Simulation summary

compound & symmetry & case & functional & remark & result \\
\hline
Mo (bcc) sigma-5 (310)[001] symmetric tilt boundary containing Ti & - & one solute atom per 0.78 nm² & PBEsol & the same calculation in r2SCAN missed its lab check & E$_{seg}$ at the most favorable segregation site, relative to a substitutional site in bulk Mo (negative if bound) 0.12 eV \\
nickel monoaluminide & Pm$\bar{3}$m & freestanding [110]-oriented nanowire, 1.46 nm in diameter,, 58 atoms per repeat, as Al29Ni29 & r2SCAN & a slightly lower magnetic state may exist & g(E$_F$), electronic density of states per atom at the Fermi level 0.505 states/(eV atom) \\
a-InGaO (In:Ga = 2:1) & - & Ga atom (bonded to 5 O at 1.82 to 2.19 Å), defect-free, quenched sample 1 & LAK on r2SCAN geometries & such values missed their lab check; a learned potential made the glass & ⁷¹Ga quadrupolar coupling constant C_Q 24.8 MHz \\
gaseous InMe2(NHtBu)⁺ & - & doublet, cation of: (tert-butylamido)dimethylindium & ωB97X-D3(BJ) & - & distance from the indium centre to a ligand carbon atom 2.100 Å; In–N interatomic distance 2.279 Å; C–In–C angle 156 deg; bond angle ∠(C–In–N) 102 deg \\
NaZn4Sb3 & P63/mmc & r2SCAN structure & PBEsol + Boltzmann transport with a constant mean free path & the same calculation in r2SCAN missed its lab check; its Fermi surface is small, so slight doping could change this greatly; it has a gap, or nearly one, in some functional, so may be no metal; the mean Hall coefficient's sign depends on the scattering that is assumed; may not be converged; so anisotropic that a polycrystal's value can lie far from the mean & apparent carrier concentration from the magnitude of the mean Hall coefficient at 295 K 0.0422 ×10²² cm⁻³; Hall mobility per nm of mean free path at 295 K 5.37 cm² V⁻¹ s⁻¹ \\
the gas-phase ion-pair formation e⁻ + MoCpF → MoF⁺ + Cp⁻ + e⁻ & - & - & r2SCAN-D4//ωB97X-D3(BJ) & not checked against measurements & thermodynamic threshold (T = 0 K) 10.32 eV \\
HZO & P$\bar{1}$ & substitutional hydrogen on the oxygen site, an ordered alloy, on the 2i site with 1 Hf + 2 Zr + 1 O neighbours at a mean 2.20 Å, with the pure elements as reservoirs & HSE06 & not checked against measurements & E$_{form}$ (E$_F$ at midgap) 3.58 eV; lowest-formation-energy charge state at midgap 1 e; defect formation energy ΔH$_D$,q (q = +1, E$_F$ = E$_V$) 0.86 eV; defect formation energy ΔH$_D$,q (q = 0, E$_F$ = E$_V$) 5.98 eV; defect formation energy ΔH$_D$,q (q = -1, E$_F$ = E$_V$) 11.19 eV \\
unsupported 6-cation-layer ZrO$_2$ (001) slab cleaved from the antipolar Pbca phase & - & indexed on a 10.1 × 5.3 × 5.1 Å cell, at -3% biaxial strain, bare & PBEsol on r2SCAN+rVV10 geometries & not checked against measurements & surface energy σ (mean of both faces, relative to the equally strained crystal) 1.68 J m⁻²; E − E$_{bulk}$(monoclinic P21/c, unstrained) 551.4 meV per cation; E$_{bulk}$(parent crystal, same strain) − E$_{bulk}$(monoclinic P21/c, unstrained) 116.4 meV per cation; vacuum-level difference ΔE$_{vac}$ between the two sides (absolute value) 0.00 eV \\
bare Cu(111) substrate & - & ordered monolayer of the thiol C12H26S (R-SH → RS* + ½ H2, R = dodecyl), 5.21 molecules per nm², 2 per cell & r2SCAN+rVV10 on rev-vdW-DF2 geometries & not checked against measurements & Φ$_{bare}$ 4.95 eV \\
amorphous SiO$_2$ after drying, with 1.4 free OH/nm² and exposed, strained Si centers & - & N atom (in C4H12NSi; bonded to 2 C and Si; accepting an H bond from O) of reacted SiH2(NEt2)2 (split into C4H12NSi (on O) and C4H10N (on Si)), coverage 0.69 per nm² & r2SCAN on r2SCAN+rVV10 geometries & one small patch, and a learned potential made the glass; the surface is metastable, as it has a lower form; other products may be lower & ground-state partial charge on N from Bader analysis -1.53 e; q$_{Bader}$(N) with the core hole (hole charge included) -1.32 e; extra electrons in the adsorbate's Bader volumes with the core hole relative to the ground state (overestimate of charge transfer) 0.13 \\
2H-MoSe$_2$:Cl (P63/mmc, [Cl] = 6.7×10²⁰ cm⁻³, 2.08% of Se sites) & - & bulk layered crystal, periodic array of neutral dopants, at the undoped r2SCAN+rVV10 lattice, no spin-orbit coupling & r2SCAN on r2SCAN+rVV10 geometries & the same calculation in HSE06 missed its lab check; the sampled k-points may miss some valleys & optical effective mass m*$_{opt}$ of the dopant-free host with as many extra electrons and a uniform neutralizing background 0.673 m_0; bare plasma frequency ω$_p$ of the dopant-free host with equally many electrons in jellium 1.17 eV \\
4-atom tin nucleus on the graphene surface & - & lowest form found, unreacted with the surface & PBEsol & the same calculation in r2SCAN+rVV10 missed its lab check & island binding energy per atom with respect to well-separated adatoms (> 0 if bound) 2.11 eV; ΔE for detaching one adatom to infinite separation on the surface 3.50 eV; fragmentation energy, N → 2 + 2 atoms, both fragments adsorbed 4.26 eV \\
InGaZnO$_4$ in the amorphous state & - & O atom (bonded to 2 In, 1 Ga and 1 Zn; 3.13 Å from the defect) at an O vacancy (charge 0; the missing O was bonded to 1 In, 1 Ga and 1 Zn; nearest metals Zn at 1.6 Å, Ga at 1.9 Å, In at 1.9 Å, Ga at 2.6 Å and Ga at 3.0 Å) & HSE06 on r2SCAN geometries & such values missed their lab check; a learned potential made the glass & ¹⁷O quadrupole coupling constant (C_Q) -1.71 MHz \\
SiO2 on Si3N4 & - & O vacancy (charge 0; 4.0 Å into the amorphous SiO2 from the interface; nearest its centre are Si at 1.3 Å, Si at 1.4 Å and O at 2.1 Å) in a stack & PBEsol on HSE06 geometries & atoms' shifts narrowly missed their lab check; one small model of the interface & change in initial-state Si 2p binding energy caused by the defect at one atom 1.3 Å from its centre -0.11 eV; change in initial-state Si 2p binding energy caused by the defect at one atom 1.4 Å from its centre -0.11 eV; change in initial-state O 1s binding energy caused by the defect at one atom 2.1 Å from its centre 0.06 eV; change in initial-state O 1s binding energy caused by the defect at one atom 2.3 Å from its centre 0.16 eV; change in initial-state O 1s binding energy caused by the defect at one atom 2.4 Å from its centre -0.05 eV; change in initial-state O 1s binding energy caused by the defect at one atom 2.5 Å from its centre 0.05 eV \\
a-GaZnO (Ga:Zn = 1:5) & - & O atom (neighbours Ga at 1.78 Å (which has 4 O), Ga at 1.83 Å (4 O), Zn at 2.00 Å (4 O)), defect-free, quenched sample 1 & HSE06 ΔSCF on r2SCAN geometries & not checked against measurements; a learned potential made the glass & O 1s chemical shift in binding energy, referenced to the average of all O sites in the defect-free film 0.49 eV \\
reaction Ru(EtCp)(dmpd)* → Ru(cyclo[C(CHCH3)CHCHCHCH])(dmpd)* + H* on Ru(0001) & - & dmpd: 2,4-dimethylpentadienyl & harmonic transition-state theory on RPBE//rev-vdW-DF2 & - & log10 of the reverse rate constant in s⁻¹ at 300 °C, per site at unit coverages -1.4; log10 of the reaction probability per gas-surface collision at 300 °C -14.2 \\